When an O atom (bonded to 2 In and 1 Ga at 1.88 to 2.19 Å) in amorphous InGaZnO4 (cooled at 3 K/ps) (defect-free, quenched sample 7) is calculated with HSE06 on r2SCAN geometries (remark: such values missed their lab check; a learned potential made the glass; the sign means little, as η is near 1), the C_Q(¹⁷O) is -5.52 MHz.